[PET-OMat-S+D3(BJ) (machine-learned potential)] ordered MoS₁.₅Te₀.₂₅Se₀.₂₅ in P1: shear modulus (Hill average) = 36.07 GPa, Young's modulus (Hill average) = 88.76 GPa, highest zone-centre vibration of the computed cell = 440.7 cm⁻¹, energy of mixing from Mo2S3Te and Mo2S3Se in the Cm structure = -0.563 meV/atom, Poisson's ratio (Hill average) = 0.230